[vdW-DF] TiAl3-type Pd3In in I4/mmm (remark: without LO-TO splitting): maximum zone-center phonon frequency (no LO-TO splitting) = 176 cm^-1
[DFT (PBEsol)] Ga2NSb in Pmc2_1 (remark: without LO-TO splitting): maximum zone-center phonon frequency (no LO-TO splitting) = 557 cm^-1
[DFT (r2SCAN)] LuMn2Si2 in I4/mmm (remark: doubtful; without LO-TO splitting): maximum zone-center phonon frequency (no LO-TO splitting) = 396 cm^-1
[hybrid DFT (HSE06)] TlPd5As in P4/mmm (remark: without LO-TO splitting): maximum zone-center phonon frequency (no LO-TO splitting) = 231 cm^-1
[DFT (r2SCAN)] Y2AgAuTe in P-6m2, at 6 GPa (remark: without LO-TO splitting): maximum zone-center phonon frequency (no LO-TO splitting) = 215 cm^-1
[PET-OMat-S (machine-learned potential)] CoPt3 in C2/m, +2.4% biaxial strain in the (001) plane (remark: without LO-TO splitting): maximum zone-center phonon frequency (no LO-TO splitting) = 189 cm^-1
[PET-OMat-S (machine-learned potential)] Ba4SrTe5 in R-3m (remark: without LO-TO splitting): maximum zone-center phonon frequency (no LO-TO splitting) = 137 cm^-1
[DFT (PBEsol)] Zn2SiO4-III in Pnma, +0.5% biaxial strain in the (010) plane (remark: without LO-TO splitting): maximum zone-center phonon frequency (no LO-TO splitting) = 997 cm^-1
[DFT (PBEsol)] GaAlP2 in I-42d (remark: without LO-TO splitting): maximum zone-center phonon frequency (no LO-TO splitting) = 439 cm^-1
[DFT (PBEsol)] NaYSeTe in I2_12_12_1, +0.8% biaxial strain in the (001) plane (remark: without LO-TO splitting): maximum zone-center phonon frequency (no LO-TO splitting) = 227 cm^-1
[DFT (PBEsol)] MgCN2 in R-3m, +2.25% shear strain between [11-20] and [1-100] (remark: without LO-TO splitting): maximum zone-center phonon frequency (no LO-TO splitting) = 2119 cm^-1
[vdW-DF-C09] LaCuAu2 in I4/mmm (remark: without LO-TO splitting): maximum zone-center phonon frequency (no LO-TO splitting) = 163 cm^-1